Simulation summary

We ran r²SCAN on NiPtSr$_2$Zn$_6$ (Fm-3m) and found that its wavelength of the dip in R(λ) is 540 nm and its reflectance at the dip minimum is 38 %.
We ran r²SCAN on Mg$_3$Pt$_2$Sn$_2$ (P6$_3$/mmc) and found that its wavelength of the dip in R(λ) is 610 nm and its reflectance at the dip minimum is 57 %.
When Au$_9$Bi$_2$La (R-3m) is calculated with r²SCAN, the wavelength of the dip in R(λ) is 520 nm and the reflectance at the dip minimum is 50 %.
When Cu$_2$HfZn$_2$ (Pmmn) is calculated with r²SCAN, the wavelength of the dip in R(λ) is 440 nm and the reflectance at the dip minimum is 43 %.
When MgMnPt$_2$ (I4/mmm) is calculated with r²SCAN, the wavelength of the dip in R(λ) is 490 nm and the reflectance at the dip minimum is 57 %.
When Ta3Pd2 (I4/mmm) is calculated with r²SCAN, the wavelength of the dip in R(λ) is 480 nm and the reflectance at the dip minimum is 50 %.
When BaCuRh (P-6m2) is calculated with r²SCAN, the wavelength of the dip in R(λ) is 480 nm and the reflectance at the dip minimum is 45 %.
We ran r²SCAN on AuLa$_2$Pd$_4$Si$_3$ (P-4m2) and found that its wavelength of the dip in R(λ) is 530 nm and its reflectance at the dip minimum is 44 %.
We ran r²SCAN on Bi$_2$SbZr$_6$ (P-62m) and found that its wavelength of the dip in R(λ) is 450 nm and its reflectance at the dip minimum is 37 %.
We ran r²SCAN on Ca$_5$In$_2$Si$_2$ (Cmce) and found that its wavelength of the dip in R(λ) is 550 nm and its reflectance at the dip minimum is 42 %.
When Y2Sc (I4/mmm) is calculated with r²SCAN, the wavelength of the dip in R(λ) is 390 nm and the reflectance at the dip minimum is 44 %.
We ran r²SCAN on BPd$_3$Y (P4mm) and found that its wavelength of the dip in R(λ) is 520 nm and its reflectance at the dip minimum is 54 %.
When Y4RhAu3 (P4/mmm) is calculated with r²SCAN, the wavelength of the dip in R(λ) is 480 nm and the reflectance at the dip minimum is 30 %.
We ran r²SCAN on Cu$_2$ZnZr (Fm-3m) and found that its wavelength of the dip in R(λ) is 540 nm and its reflectance at the dip minimum is 36 %.
When AuGeY (P-62m) is calculated with r²SCAN, the wavelength of the dip in R(λ) is 540 nm and the reflectance at the dip minimum is 48 %.
When BaNiRhSb$_2$ (I-4m2) is calculated with r²SCAN, the wavelength of the dip in R(λ) is 400 nm and the reflectance at the dip minimum is 30 %.
We ran r²SCAN on Ba2Ni2Ag (Immm) and found that its wavelength of the dip in R(λ) is 600 nm and its reflectance at the dip minimum is 49 %.
When Ga$_7$Pt$_3$ (Im-3m) is calculated with r²SCAN, the wavelength of the dip in R(λ) is 430 nm and the reflectance at the dip minimum is 48 %.
We ran r²SCAN on Ge$_4$Ir (Ccce) and found that its wavelength of the dip in R(λ) is 440 nm and its reflectance at the dip minimum is 51 %.
When SrMg6Ni6 (Immm) is calculated with r²SCAN, the wavelength of the dip in R(λ) is 490 nm and the reflectance at the dip minimum is 45 %.
We ran r2SCAN+rVV10 on Ag$_2$BaBi$_2$ (P2$_1$/m) and found that its wavelength of the dip in R(λ) is 720 nm and its reflectance at the dip minimum is 41 %.
We ran r²SCAN on MoNbV$_2$ (Pmma) and found that its wavelength of the dip in R(λ) is 420 nm and its reflectance at the dip minimum is 55 %.
We ran r²SCAN on AlGeRu$_2$ (Fm-3m) and found that its wavelength of the dip in R(λ) is 720 nm and its reflectance at the dip minimum is 19 %.
When SScY (P3m1) is calculated with r²SCAN, the wavelength of the dip in R(λ) is 680 nm and the reflectance at the dip minimum is 38 %.
We ran r²SCAN on antiperovskite AgFe$_3$N and found that its wavelength of the dip in R(λ) is 490 nm and its reflectance at the dip minimum is 42 %.
We ran r²SCAN on BaPdGaAl (R3m) and found that its wavelength of the dip in R(λ) is 420 nm and its reflectance at the dip minimum is 28 %.
We ran r²SCAN on CuPdSc$_2$ (Fm-3m) and found that its wavelength of the dip in R(λ) is 480 nm and its reflectance at the dip minimum is 23 %.
We ran r²SCAN on FeRuV$_4$ (P4/mmm) and found that its wavelength of the dip in R(λ) is 690 nm and its reflectance at the dip minimum is 58 %.
We ran r²SCAN on InLa$_2$Rh$_2$ (Immm) and found that its wavelength of the dip in R(λ) is 520 nm and its reflectance at the dip minimum is 47 %.
We ran r²SCAN on Cu$_3$Ni$_2$Sc (P6/mmm) and found that its wavelength of the dip in R(λ) is 480 nm and its reflectance at the dip minimum is 55 %.
We ran r²SCAN on TaCoPd (Cmcm) and found that its wavelength of the dip in R(λ) is 440 nm and its reflectance at the dip minimum is 52 %.
We ran r2SCAN+rVV10 on LaSnTe (I4/mmm) and found that its wavelength of the dip in R(λ) is 550 nm and its reflectance at the dip minimum is 29 %.